First-principles data

Task: estimate the LAK result for Pt4 S4 Si1 Sn3 (P1) (remark: doubtful: it includes the strain energy of another functional's geometry).
Answer: mixing enthalpy with respect to Pca21 PtSiS and Pca21 PtSnS 29.52 meV atom⁻¹